Calculated properties

compound; space group; system; method; net spin moment [μB/atom]
barium iridium platinum oxide (BaIrPtO6); P312; biaxial ε∥ = +0.5%, (0001) plane; M06-SX; 0.33
ScFe6Ge4; R-3m; spins parallel; DFT-HSE06; 1.49